Simulation summary

Calculations on the tin–calcium complex (Sn(Ga)–Ca(Ga)) in wurtzite gallium mononitride (defect charge of 0) with r2SCAN yield a net atomic charge from Bader analysis for one N atom 1.3 Å from the center of the defect of -1.64 e, a net atomic charge from Bader analysis for one N atom 2.3 Å from the center of the defect of -1.68 e, an average Bader charge of 2 N atoms 2.6 Å from the defect center of -1.60 e, a net atomic charge from Bader analysis for one N atom 3.3 Å from the center of the defect of -1.67 e, a net atomic charge from Bader analysis for one N atom 3.4 Å from the center of the defect of -1.67 e and a net atomic charge from Bader analysis for one N atom 3.6 Å from the center of the defect of -1.61 e. Calculations on the vacancy–yttrium complex (V(Al)–Y(Al)) in wurtzite aluminium nitride (defect charge of -3) with r2SCAN yield a net atomic charge from Bader analysis for one N atom 4.1 Å from the center of the defect of -2.40 e. With r2SCAN, we obtain for the vacancy–germanium complex (V(N)–Ge(Si)) in beta-trisilicon tetranitride (P63/m, hexagonal) (q = +3, N site (3 × Si, 1.73 Å)) a net atomic charge from Bader analysis for one N atom 3.7 Å from the center of the defect of -2.32 e, an average Bader charge of 2 N atoms 3.8 Å from the defect center of -2.32 e and a net atomic charge from Bader analysis for one N atom 4.0 Å from the center of the defect of -2.31 e. Calculations on a surface N atom (bonded to 2 H and 2 Hf, and to Hf of the adsorbate; level with the adsorbate-free surface's top heavy atom) beside intact adsorbed Hf(NMe2)4 on aminated (001)-oriented monoclinic HfO2 with surface densities of 3.8 nm⁻² for bridging NH2 and 3.8 nm⁻² for bridging OH (θ = 0.95 nm⁻²) with r2SCAN on r2SCAN+rVV10 geometries (remark: the surface is metastable, as it has a lower form; at best metastable, as a reacted form is lower) yield a ground-state Bader charge of N of -1.47 e and a Bader charge of N with the core hole (hole charge included) of -1.38 e. Calculations on an N atom (in a molecule with no bond to the surface; bonded to 2 C and Si; one of 2 alike) of intact adsorbed SiH2(NEt2)2 on hydroxylated α-Al2O3(0001) surface with 15.3 bridging OH groups per nm² (θ = 0.73 nm⁻²) with r2SCAN on r2SCAN+rVV10 geometries yield a ground-state Bader charge of N of -1.56 e, a Bader charge of N with the core hole (hole charge included) of -1.34 e and an adsorbate Bader electron gain in the core-hole state (overstates charge transfer) of 0.06. With r2SCAN on r2SCAN+rVV10 geometries, we obtain for an N atom (bonded to 2 H, and to Ti of the surface) of intact adsorbed NH2 on NH/TiN(111) (1 ML, bulk-continuation N sites) (θ = 1.08 nm⁻²) (remark: an idealized termination; at best metastable, as a reacted form is lower; a bond of the surface opens; the hole is probably overscreened in this small cell) a Bader charge of N with the core hole (hole charge included) of -1.35 e and an adsorbate Bader electron gain in the core-hole state (overstates charge transfer) of 0.66.